DFT results

CsTa14Nb4W4As4 [P4/mmm, No. 123]
functional: r2SCAN meta-GGA
modulus of rigidity (G): 40 GPa
Young's modulus E: 106 GPa

Sc2IrO6 [P42/mnm]
functional: r2SCAN meta-GGA
modulus of rigidity (G): 77 GPa
Young's modulus E: 205 GPa

Mg-Ni-Pt-Ag compound MgNi8Pt19Ag8 [P-3m1, No. 164]
functional: r2SCAN meta-GGA
density: 15.74 g/cm^3
energy relative to the most stable decomposition products: 26 meV atom⁻¹
cohesive energy: 4.86 eV atom⁻¹
total density of states (TDOS) at EF: 0.60 per eV per atom

RbLiBa2Th4CO3F12 [Cmme], (001) surface
functional: r2SCAN+rVV10
electron affinity (semilocal DFT): -2.16 eV
ionization potential (semilocal DFT): 1.01 eV